formula & space group & case & method & remark & formation energy [eV] \\
\hline
monoclinic MgZn₄Se₄Te & No. 8 & neutral Se vacancy (V_{Se}) (site 4 of 4), 30-atom supercell, elemental reference states & vdW-DF-cx & doubtful: it includes the strain energy of another functional's geometry & 3.49 \\
Ga3Al3P5Sb & Cm & neutral P vacancy (site 2 of 5), 36-atom cell, from the pure elements & MS0 & doubtful: it includes the strain energy of another functional's geometry & 4.55 \\
orthorhombic CaAl₂S₂Se₂ & No. 66 & neutral S vacancy (V_{S}), 56-atom supercell, elemental reference states & DFT-PBEsol & - & 3.38 \\
tetragonal ScPtPd₂ & No. 123 & neutral Pt vacancy (V_{Pt}), 32-atom supercell, elemental reference states & r2SCAN+SOC & doubtful: it includes the strain energy of another functional's geometry & 2.17 \\
trigonal Hf₂TiC₃ & No. 164 & neutral Hf vacancy (V_{Hf}) (site 2 of 2), 48-atom supercell, elemental reference states & DFT-PBEsol & doubtful: the cell's symmetry or starting geometry may have kept it from a lower structure & 9.86 \\
tetragonal AgCu₂SbSe₄ & No. 121 & neutral Ag-on-Se antisite defect (Ag_{Se}), 32-atom supercell, elemental reference states & PET-OMAD-S (machine-learned potential) & - & 1.18 \\
tetragonal K₂Sc₂Bi₂Se & No. 139 & neutral Se vacancy (V_{Se}), 35-atom supercell, elemental reference states & DFT (LDA) & doubtful: it includes the strain energy of another functional's geometry & 3.77 \\
rhombohedral AuSn₃Te₄ & No. 160 & neutral Te vacancy (V_{Te}) (site 3 of 4), 32-atom supercell, elemental reference states & DFT-r2SCAN & - & 1.19 \\
orthorhombic Sc₂IrBiO₈ & No. 65 & neutral F interstitial (Fᵢ), 24-atom supercell, elemental reference states & DFT-HSE06 & not the ground state; doubtful: it includes the strain energy of another functional's geometry & 0.89 \\
CoC₄N₂H₄Cl₂ & - & neutral C vacancy (V_{C}) in a sheet, 26-atom supercell, elemental reference states & DFT-HSE06 & doubtful & 3.43 \\
trigonal TaWN & No. 157 & neutral N vacancy (V_{N}) (site 2 of 2), 27-atom supercell, elemental reference states & DFT-HSE06 & doubtful: it includes the strain energy of another functional's geometry & 2.24 \\
tetragonal BaRu₂BP & No. 107 & neutral B interstitial (Bᵢ), 25-atom supercell, elemental reference states & DFT-PBEsol & - & 1.85 \\